DFT results

With DFT-r2SCAN, we obtain for Si replacing Ti at the peak of the γ-surface path for a 1/3[-12-10] displacement on (10-10) in hexagonal Ti (space group P6₃/mmc) (remark: this method probably overstates the magnetism) a m_Si at the fault-plane nearest site of 0.01 Bohr magnetons and a magnetic moment of the silicon atom at a site remote from the fault plane of 0.00 Bohr magnetons.